First-principles data

Calculations on Fe6CoPt2Ni (space group P4mm) (7.5 GPa) with TM yield a theoretical band-gap energy of 0.00 eV. With vdW-DF3-opt1, we obtain for PdNiIn2Bi (space group P3m1) (+2.25% biaxial strain in the (10-10) plane) a theoretical band-gap energy of 0.00 eV. With r²SCAN0, we obtain for CuAgCdGeSe2Te2 (space group P1) (+2% axial strain along [010] at fixed cross-section) a theoretical band-gap energy of 1.37 eV. Calculations on Rb2NaTa3O9 (space group P-3m1) with DD-PBE0 yield a theoretical band-gap energy of 3.59 eV.